Calculations on the ligand transfer F* + SOCl2 → Cl* + SOFCl, which hands Cl to a top Si atom (originally bonded to 3 O and 1 F) on amorphous SiO2 with 4.1 F per nm² (1.45 nm² cell) with r²SCAN+rVV10 (remark: not checked against measurements; one patch of a glass that a learned potential made; the surface is metastable, as it has a lower form) yield a ΔE_ads before reaction (negative if bound) of -0.48 eV, a reaction energy ΔE = E(separated products) − E(separated reactants) of 0.52 eV, an energy of reaction from the isolated reactants to the adsorbed products, without desorption of 0.09 eV and a reaction energy of the product desorption step of 0.43 eV. Calculations on N on O's site next to a vacancy of O in monoclinic HfO2 (P21/c) (on the O site with 4 Hf neighbours at a mean 2.20 Å and the O site with 3 Hf neighbours at a mean 2.08 Å, net spin 0 μB at charge +1 and 1 μB at charge 0) with DD-r²SCAN (remark: such values missed their lab check) yield an emission linewidth at 0 K for electron capture by the +1 charge state of 0.50 eV.